{"compound": "GaAs grown in a hydrogen ambient (10^−1 bar, 550 °C, anion share 0.6) with Zn at a doping level of 10^18.3 cm⁻³ and given a post-growth anneal at 475 °C", "method": "VASP (PBEsol with hybrid band edges)", "log10 of the holes per cm³": 18.30, "log10 of the compensating charge per cm³": 13.64, "supersaturation [eV]": -0.395}
{"compound": "4H-SiC, doped with 10^18.6 cm⁻³ Al, grown at 1800 °C with anion share 0.8", "method": "VASP (PBEsol with hybrid band edges)", "log10 of the holes per cm³": 16.31, "log10 of the compensating charge per cm³": 14.7, "log10 of the solubility per cm³": 19.77, "supersaturation [eV]": -0.853}
{"compound": "CuBr, doped with 10^16 cm⁻³ Li, grown at 100 °C with anion share 1", "method": "VASP (PBEsol with hybrid band edges)", "log10 of the holes per cm³": 15.26, "acceptor level [eV]": 0.238, "log10 of the compensating charge per cm³": 18.44, "supersaturation [eV]": -0.434}
{"compound": "AlSb grown in a hydrogen ambient (10^−1 bar, 600 °C, anion share 0.5) with Mg at a doping level of 10^19 cm⁻³ and given a post-growth anneal at 450 °C", "method": "VASP (PBEsol)", "log10 of the holes per cm³": 19.00, "log10 of the compensating charge per cm³": 14.01, "supersaturation [eV]": -0.150}